Computed values

Calculations on the $\mathrm{C_{O}}$ defect in baddeleyite-type hafnium oxide (on the O site with 3 Hf neighbours at a mean 2.08 Å, net spin 0 μB at charge +2 and 1 μB at charge +1, in a metastable form at charge +2) with HISS (remark: one charge is never the lowest (negative U); the spin is unsure; a lower electronic state was found; such values missed their lab check) yield a vertical emission energy for radiative capture of an electron by the defect in charge state +2 of 1.97 eV and a vertical optical transition energy for electron ionization at q = +1 of 4.62 eV. Calculations on Sb on N's site in wurtzite GaN (space group P63mc) (net spin 2 μB at charge +2 and 1 μB at charge +1) with DD-r2SCAN (remark: the spin is unsure; such values missed their lab check) yield a vertical emission energy for radiative capture of an electron by the defect in charge state +2 of 2.41 eV, a vertical optical transition energy for electron ionization at q = +1 of 3.41 eV, an E$_{em}$^vert (h⁺ capture, initial q = +1) of 0.28 eV and a vertical optical transition energy for hole ionization at q = +2 of 1.28 eV. With HISS, we obtain for Ir on Si's site in alpha-quartz SiO2 (space group P3221) (net spin 2 μB at charge -1 and 1 μB at charge -2) (remark: such values missed their lab check) a vertical emission energy for radiative capture of an electron by the defect in charge state -1 of 0.55 eV, a vertical optical transition energy for electron ionization at q = -2 of 2.94 eV, an E$_{em}$^vert (h⁺ capture, initial q = -2) of 6.03 eV and a vertical optical transition energy for hole ionization at q = -1 of 8.43 eV. With r2SCAN meta-GGA, we obtain for Te on Si's site in diamond cubic Si (space group Fd-3m) (net spin 1 μB at charge +1 and 0 μB at charge 0) (remark: such energies were too low in their lab check) a vertical emission energy for radiative capture of an electron by the defect in charge state +1 of 0.10 eV, a vertical optical transition energy for electron ionization at q = 0 of 0.12 eV, an E$_{em}$^vert (h⁺ capture, initial q = 0) of 0.65 eV and a vertical optical transition energy for hole ionization at q = +1 of 0.68 eV.